Q: What does DFT-HSE06 give for KRuBi2O6 [R3]?
A: The net magnetization is 0.3 Bohr magnetons per atom.